Ti₄N₄SO (Cm)
functional: PBEsol+U
remark: doubtful: it includes the strain energy of another functional's geometry
energy of mixing from Ti2N2O and Ti2N2S in the Cmc21 structure: 0.398 meV/atom

tetragonal ZrO₂, substitutional Cu on the Zr site, 1 of 8 replaced
functional: PBEsol
lattice constant c: 5.141 Å
mean distance from the doped site to its 4 nearest neighbours: 1.913 Å
change in volume per atom: -0.851 %